{"compound": "La₃FeSn", "space_group": "P4mm", "method": "RPA@r2SCAN", "enthalpy of formation [eV per atom]": -0.15}
{"compound": "Mg₂NbAg₃", "space_group": "P4/mmm", "method": "HSE06", "density of states within about 0.2 eV of the Fermi energy [states/eV per atom]": 0.366}
{"compound": "epsilon-TaN", "space_group": "P-62m", "system": "(0001) plane strained biaxially by +1.6%", "method": "HSE06", "remark": "without LO-TO splitting", "ω_max(Γ) [cm-1]": 673}
{"compound": "Ca3PbGa4O10", "space_group": "P1", "method": "r2SCAN", "εs": 22.4}
{"compound": "AuGeBi", "space_group": "P3m1", "method": "AM05", "density of states within about 0.2 eV of the Fermi energy [states/eV per atom]": 0.460, "avg. Fermi velocity vF [10⁵ m/s]": 10.62}
{"compound": "RhCuAl₂", "space_group": "Fm-3m", "method": "PET-OMat-S (machine-learned potential)", "remark": "without LO-TO splitting", "ω_max(Γ) [cm-1]": 297}
{"compound": "AsFCl2", "space_group": "Cm", "system": "at 6 GPa", "method": "rVV10", "lattice constant a [Å]": 5.625, "b-axis lattice constant [Å]": 9.736, "c-axis length [Å]": 3.810, "ρ [g/cm^3]": 3.488, "average nearest-neighbor distance [Å]": 2.056, "minimum first-shell distance around Cl [Å]": 2.280}
{"compound": "InAlS₃", "space_group": "R3c", "method": "HSE06", "calculated band-gap energy [eV]": 2.57}